Calculated properties

HSE06 hybrid DFT run on AgC2LaO6 in No. 15 finished: calculated least direct gap = 5.01 eV
r2SCAN meta-GGA run on intermetallic Y2MnIr3 in No. 194 finished: bulk modulus = 168 GPa
DD-RSH-CAM run on C6F4O2 in No. 14 finished: calculated band gap = 4.6 eV
band alignment in G0W0 (on r²SCAN's bands) run on CaNd2Te4 (calcium neodymium telluride) in No. 122, (100) surface (remark: 4f levels left out) finished: ionisation energy by G0W0 = 5.29 eV, electron affinity by G0W0 at the most stable face = 3.18 eV
r²SCAN0 run on Ba16O15Sb in No. 69 finished: energy of formation = -2.5 eV per atom
r2SCAN meta-GGA run on ZrOsSi (zirconium osmium silicide) in No. 189 finished: net moment = 0.0 μB per atom
r2SCAN meta-GGA run on B2CaO4-I finished: density = 2.72 g/cm³, energy above competing phases = 17 meV/atom, cohesive energy = 6.58 eV/atom [measured: density 2.7 g/cm³ (orthorhombic)]
the study of doping limits (r²SCAN+rVV10, against HSE06's band edges) run on SrYCuTe3 in Pnma finished: p-type doping limit above the valence-band top = -0.18 eV, n-type doping limit below the conduction-band bottom = 0.408 eV
HSE06, as a correction to r²SCAN+rVV10 run on (0001) 2H-GaS surface finished: ionisation energy by HSE06 = 5.97 eV, electron affinity by HSE06 = 3.79 eV [measured: GaS (P63/mmc): ionisation energy 6.5 eV]
r²SCAN+rVV10 run on (201) GeIn2Na2Se6 surface in No. 9 (remark: perhaps lowered by a distortion) finished: surface energy = 0.4 J/m²
r2SCAN meta-GGA run on (013) intermetallic ZrVFe surface in No. 38 finished: surface energy = 2.3 J/m²
r2SCAN meta-GGA run on DyScSb in P4/nmm, (001) surface finished: surface energy = 0.8 J/m²
r2SCAN meta-GGA run on KAgS (potassium silver sulfide) in No. 62, (101) surface finished: surface energy = 0.2 J/m²
r2SCAN meta-GGA run on Hf4N3 (hafnium nitride) in No. 12, neutral Va_{N} center finished: change of the net moment by a vacancy = 0.00 μB
r2SCAN meta-GGA run on CuInGeSe4 in I-4 finished: shear modulus = 23 GPa, Young's modulus = 57 GPa
r2SCAN meta-GGA run on YTaC2 in Pnma finished: mean surface energy of the equilibrium shape = 2.019 J/m², share of the equilibrium shape on its main form of face = 29 %, flatness of the equilibrium shape = 1.02, elongation of the equilibrium shape = 1.29, sphericity of the equilibrium shape = 0.94, formation energy of a 5 nm particle = -0.376 eV per atom